DFT (LDA) run on IrLiSbSc in F-43m finished: calculated band-gap energy = 0.65 eV
HSE12+SOC run on Lu2O3 in P-3m1, under 8 GPa finished: calculated minimum direct band gap = 6.327 eV; vs experimental value: Lu2O3 (cubic, Ia-3) at ambient pressure: band gap 5.8 eV
PET-OMAD-S+D3(BJ) (machine-learned potential) run on Sn3S2Se4 in P-3m1, +4.5% biaxial strain in the (0001) plane, other dimensions held (remark: doubtful: it relaxed to a cell whose proportions differ from the given one's by over 8%; without LO-TO splitting) finished: highest optical phonon frequency at Γ = 281 cm⁻¹
DFT-r2SCAN run on RhV in Cmmm finished: near-Fermi-level density of states (DOS, window half-width ≈ 0.2 eV) = 0.585 states/eV per atom, Fermi-surface average of v_F = 3.157 10⁵ m/s, orientationally averaged unscreened plasma frequency = 3.788 eV, orientation-averaged ρλ product = 14.85 10⁻¹⁶ Ω m²
PET-OMAD-S (machine-learned potential) run on NaScTe2 in P-3m1 finished: formation enthalpy = -1.18 eV per atom
r²SCAN+D3(BJ) run on HfGe2N4 in I-42d finished: highest zone-center phonon frequency of the computed cell = 829.1 cm⁻¹
DFT-r2SCAN run on Cu2GaIr in P4/mmm finished: formation enthalpy = -0.21 eV per atom
DFT-HSE06 run on BCo in Pnma, +3% biaxial strain parallel to (010), zero out-of-plane strain finished: lowest optical phonon frequency at Γ (imaginary shown as negative) = 148.8 cm⁻¹
DFT (LDA) run on TiTaWCu in F-43m finished: formation enthalpy = 0.03 eV per atom
vdW-DF2 run on Cu2Si in Immm (remark: doubtful: it relaxed to a cell whose proportions differ from the given one's by over 8%) finished: near-Fermi-level density of states (DOS, window half-width ≈ 0.2 eV) = 0.323 states/eV per atom, Fermi-surface average of v_F = 9.134 10⁵ m/s, Voigt–Reuss–Hill shear modulus = 15.23 GPa, E_Hill = 42.90 GPa, isotropic Poisson ratio (VRH) = 0.408, isotropic aggregate V_P = 3.998 km s⁻¹
DFT-r2SCAN run on Pt7Ni2 in P-31m, +2.4% biaxial strain in the (11-20) plane, other dimensions held finished: lowest optical phonon frequency at Γ (imaginary shown as negative) = 53.08 cm⁻¹
PBEsol0 run on Ca2HfO6Sn in C2/m finished: calculated minimum direct band gap = 6.551 eV